Crystal; Space group; System; Functional; Remark; Result
LiVO2; C2/m; -; r2SCAN+U; the magnetic order is undecided; net magnetization 0.00 μB per atom
FeGeO4H; Pm, #6; temperature: 300, grain: 20; Boltzmann equation in PET-OMat, on a structure that the potential relaxed and DFT didn't; -; mean phonon thermal conductivity κph at 300 K and 20 nm grain size from the Boltzmann transport equation with a machine-learned interatomic potential 6.42 W/m·K
Sc5As4Se; Immm, #71; -; r2SCAN; -; "line resistivity at 8 nm linewidth and 300 K (square cross-section, r2SCAN with any spin-orbit coupling correction) 33.6 μΩ·cm; Drude relaxation time at 300 K (r2SCAN, with any spin-orbit correction) 24.6 fs; ρph(77 K) from Ziman's formula (r2SCAN, with any SOC correction) 1.76 μΩ·cm; ħω_p (r2SCAN, incl. any SOC correction) 3.35 eV; d ln ρe-ph/dT at T = 300 K (r2SCAN, SOC-corrected where applicable) 0.389 % per K; r2SCAN electrical resistivity anisotropy ratio (max/min, including any SOC correction) 1.33"
Ge5P12Se5; P2_1/m, #11; -; r2SCAN+rVV10; -; cell volume per atom 23.9 Å3/atom
NaLi2PO4; Pmn2_1, #31; -; r2SCAN; -; static relative permittivity 5.7
niobium diphosphide; C2/m, #12; (001) face; PBEsol; -; surface formation energy 1.82 J m⁻²
PaCoGe; P6_3mc, #186; (10-12) face, without spin polarization; r2SCAN; may be polar; surface formation energy 1.45 J m⁻²
LaTa2O5N; P2_1, #4; -; r2SCAN; -; calculated minimum direct energy gap 2.95 eV
LiZn3; P6_3/mmc, #194; -; r2SCAN; -; cell volume per atom 13.8 Å3/atom
CaLaAgS3; Pnma; -; r2SCAN with the gap of HSE06, with independent particles; -; "imaginary refractive index k of the film at 248 nm 1.44; n_film(248 nm) 2.91"
Ag2ZnSiTe4; I-42m, #121; -; HSE06; -; calculated VBM–CBM gap 0.96 eV
MgNiO2; R-3m, #166; -; r2SCAN+U+rVV10; -; compression modulus 193 GPa